amorphous Al<sub>2</sub>O<sub>3</sub> surface bearing 7.2 OH groups per nm², reaction [C2H3O2]* + MoCp2H2 → H* + [C2H3O2]MoH(C5H5)2* (MoCp2H2 = bis(cyclopentadienyl)dihydridomolybdenum) at a full inhibitor layer of acetic acid (bound by AcOH + OH* → C2H3O2* + H2O; 5.4 per nm²), less one molecule per cell,, supercell area 1.11 nm², p<sub>gas</sub> = 10 Pa / transition-state theory on rev-vdW-DF2//r2SCAN+rVV10 (remark: not checked against measurements; from a constrained structure, not a true saddle; one patch of a glass that a learned potential made; the reference layer relaxed to a lower form; the slab has a lower form; with estimated vibrations) / Arrhenius activation energy of the reaction from the adsorbed state (250 °C): 2.05 eV / log10 of the rate constant of the reaction from the adsorbed state in s⁻¹ (250 °C): -7.5 / log10 of the reverse rate constant in s⁻¹ (250 °C): 10.8 / log10 of the forward rate per site in s⁻¹, ignoring the reverse reaction (250 °C): -15.0